Simulation summary

When amorphous In-Ga-Zn oxide (In:Ga:Zn = 1:1:2) (defect-free) is calculated with r2SCAN with semicore states (remark: such values missed their lab check, which had only other elements; a learned potential made the glass), the mean absolute ¹¹⁵In quadrupolar coupling constant C_Q averaged over 8 quenched samples is 227 MHz, the mean absolute C_Q(¹¹⁵In), min. of 8 quenched samples is 218 MHz, the mean absolute ¹¹⁵In quadrupolar coupling constant C_Q (maximum of 8 quenched samples) is 244 MHz and the 1σ scatter of the mean absolute C_Q = e²qQ/h of ¹¹⁵In over 8 quenched samples is 10 MHz.
When the 24 In atoms in a-InGaZnO4 model prepared by cooling at 3 K/ps (pristine, quenched model 6) is calculated with HSE06 on r2SCAN geometries (remark: such values missed their lab check, which had only other elements; a learned potential made the glass), the mean absolute ¹¹⁵In quadrupolar coupling constant C_Q over all sites is 204 MHz, the mean abs(C_Q) of ¹¹⁵In (13 sites, In–O CN = 5) is 219 MHz and the mean abs(C_Q) of ¹¹⁵In (10 sites, In–O CN = 6) is 184 MHz.
When the 7 In atoms in In-Ga-Zn oxide (amorphous, 1:3:6 metal atomic ratio) (pristine, quenched model 6) is calculated with HSE06 on r2SCAN geometries (remark: such values missed their lab check, which had only other elements; a learned potential made the glass), the mean absolute ¹¹⁵In quadrupolar coupling constant C_Q over all sites is 189 MHz, the mean abs(C_Q) of ¹¹⁵In (4 sites, In–O CN = 5) is 205 MHz and the mean abs(C_Q) of ¹¹⁵In (3 sites, In–O CN = 6) is 167 MHz.
When the 12 In atoms in amorphous In-Ga-Zn oxide (In:Ga:Zn = 1:4:1) (defect-free, quenched sample 4) is calculated with HSE06 on r2SCAN geometries (remark: such values missed their lab check, which had only other elements; a learned potential made the glass), the mean absolute ¹¹⁵In quadrupolar coupling constant C_Q over all sites is 212 MHz, the mean abs(C_Q) of ¹¹⁵In (3 sites, In–O CN = 5) is 261 MHz and the mean abs(C_Q) of ¹¹⁵In (9 sites, In–O CN = 6) is 195 MHz.
When amorphous indium zinc oxide with an atomic In:Zn ratio of 1:3 (pristine structure) is calculated with HSE06 on r2SCAN geometries (remark: such values missed their lab check, which had only other elements; a learned potential made the glass), the mean absolute ¹¹⁵In quadrupolar coupling constant C_Q averaged over 7 quenched samples is 199 MHz, the mean absolute C_Q(¹¹⁵In), min. of 7 quenched samples is 189 MHz, the mean absolute ¹¹⁵In quadrupolar coupling constant C_Q (maximum of 7 quenched samples) is 210 MHz and the 1σ scatter of the mean absolute C_Q = e²qQ/h of ¹¹⁵In over 7 quenched samples is 8 MHz.
We ran HSE06 on r2SCAN geometries on amorphous In-Ga-Zn oxide (In:Ga:Zn = 2:1:3) (defect-free) (remark: such values missed their lab check, which had only other elements; a learned potential made the glass) and found that its mean absolute ¹¹⁵In quadrupolar coupling constant C_Q averaged over 7 quenched samples is 212 MHz, its mean absolute C_Q(¹¹⁵In), min. of 7 quenched samples is 191 MHz, its mean absolute ¹¹⁵In quadrupolar coupling constant C_Q (maximum of 7 quenched samples) is 239 MHz and its 1σ scatter of the mean absolute C_Q = e²qQ/h of ¹¹⁵In over 7 quenched samples is 16 MHz.